Calculated properties

1. Ca2PdAl (No. 160): r2SCAN+rVV10 electric field gradient V_zz at Pd 3.69 ×10²¹ V/m², electric field gradient asymmetry η at the palladium nucleus 0.00, absolute value of the nuclear quadrupole coupling constant of palladium 58.9 MHz, highest Pd NQR frequency 17.7 MHz, electric field gradient V_zz at Al 3.10 ×10²¹ V/m², electric field gradient asymmetry η at the aluminum nucleus 0.00
2. TiVMoAl (No. 216): DFT-r2SCAN magnetization M 0.0 μB/atom